{"formula": "RhTeBr", "sg": "P3m1, No. 156", "case": "Rh-site Mn, 1-in-9 replacement", "xc": "r2SCAN meta-GGA", "remark": "doubtful: it includes the strain energy of another functional's geometry", "substitution energy [eV]": -0.3}
{"formula": "ZrCoSi", "sg": "Pnma", "case": "Al substituting for Si, 1 in 8", "xc": "SevenNet-0 (machine-learned potential)", "substitution energy [eV]": 1.1}
{"formula": "Ni2AgSn4", "sg": "R-3m", "case": "Pt substituting for Ni, 1 in 8", "xc": "AM05", "remark": "doubtful: it includes the strain energy of another functional's geometry", "substitution energy [eV]": -0.6}
{"formula": "beta-aluminum titanate", "sg": "Cmcm, No. 63", "case": "Al-site P, 1-in-12 replacement", "xc": "PET-OMat-S+D3(BJ) (machine-learned potential)", "substitution energy [eV]": 5.1}
{"formula": "Ga5InS6", "sg": "P3m1, No. 156", "case": "In-site Ge, 1-in-4 replacement", "xc": "r2SCAN+D3(BJ)", "substitution energy [eV]": 1.7}
{"formula": "InPdCa", "sg": "P31m, No. 157", "case": "Pd-site Pt (next to 3 Ca and 6 In), 1-in-9 replacement", "xc": "DFT (PBEsol)", "substitution energy [eV]": -0.3}
{"formula": "A15 Zr3Au", "sg": "Pm-3n", "case": "Pd substituting for Au, 1 in 8", "xc": "DFT (PBEsol)", "substitution energy [eV]": 0.3}
{"formula": "BiPt2Se3", "sg": "R-3m, No. 166", "case": "Bi-site In, 1-in-4 replacement", "xc": "r2SCAN+D3(BJ)", "substitution energy [eV]": -0.7}
{"formula": "AlPt5Mg4", "sg": "P4/mmm, No. 123", "case": "Al-site In, 1-in-4 replacement", "xc": "r2SCAN+SOC", "remark": "doubtful: it includes the strain energy of another functional's geometry", "substitution energy [eV]": 1.9}
{"formula": "Mg2Si (magnesium silicide)", "sg": "Pnma, No. 62", "case": "Si-site Sb, 1-in-16 replacement", "xc": "MACE-MPA-0 (machine-learned potential)", "substitution energy [eV]": -0.5}
{"formula": "ordered In0.4Ga0.6N", "sg": "I-4m2, No. 119", "case": "N-site P (site 2 of 3), 1-in-25 replacement", "xc": "HSE06 hybrid DFT", "remark": "doubtful: it includes the strain energy of another functional's geometry", "substitution energy [eV]": 1.2}
{"formula": "CuBa2PoO6", "sg": "Fm-3m, No. 225", "case": "Po-site Te, 1-in-4 replacement", "xc": "PET-MAD-S 1.6 (machine-learned potential)", "substitution energy [eV]": -1.7}
{"formula": "In3Ni2", "sg": "P-3m1, No. 164", "case": "In-site Ir (6-fold site), 1-in-18 replacement", "xc": "r2SCAN+SOC", "remark": "doubtful", "substitution energy [eV]": 1.5}
{"formula": "HfGa2-type Al2Ti", "case": "Ti-site Ta, 1-in-8 replacement", "xc": "DFT (PBEsol)", "substitution energy [eV]": 0.6}
{"formula": "δ-molybdenum mononitride", "sg": "P6_3mc, No. 186", "case": "Mo-site Pd (site 1 of 2), 1-in-16 replacement", "xc": "DFT (PBEsol)", "remark": "doubtful: a reported test of magnetic order or of stability may not show what is said of it", "substitution energy [eV]": 3.3}
{"formula": "Hf3Si2", "sg": "P4/mbm", "case": "Mg substituting for Hf (4-fold site), 1 in 24", "xc": "DFT (PBEsol)", "substitution energy [eV]": 1.2}
{"formula": "chalcopyrite copper gallium sulfide", "case": "Ga-site Sn, 1-in-8 replacement", "xc": "SevenNet-l3i5 (machine-learned potential)", "substitution energy [eV]": 1.3}
{"formula": "L12 AgPt3", "case": "Ag-site As, 1-in-8 replacement", "xc": "HSE06 hybrid DFT", "substitution energy [eV]": -0.5}
{"formula": "Al2AuBaGe", "sg": "I4mm, No. 107", "case": "Ge-site Sb, 1-in-5 replacement", "xc": "HSE06 hybrid DFT", "substitution energy [eV]": -0.2}
{"formula": "CaNi4O8", "sg": "R-3m", "case": "S substituting for O (site 1 of 2), 1 in 16", "xc": "DFT (PBEsol)", "substitution energy [eV]": 1.1}
{"formula": "Pd2Si (palladium silicide)", "sg": "P31m, No. 157", "case": "Si-site Re (site 2 of 2), 1-in-9 replacement", "xc": "optB88-vdW", "remark": "doubtful: it includes the strain energy of another functional's geometry", "substitution energy [eV]": 3.3}
{"formula": "C40 tungsten disilicide", "case": "Si-site Sb, 1-in-18 replacement", "xc": "DFT (PBEsol)", "substitution energy [eV]": 3.3}
{"formula": "ordered Ga0.625Al0.375As", "sg": "P-4m2, No. 115", "case": "As-site Si (next to 1 Al and 3 Ga), 1-in-32 replacement", "xc": "r2SCAN meta-GGA", "remark": "doubtful", "substitution energy [eV]": 1.9}
{"formula": "Sc4C3", "sg": "I-43d, No. 220", "case": "C-site Ge, 1-in-12 replacement", "xc": "r2SCAN+D3(BJ)-ATM", "substitution energy [eV]": 1.3}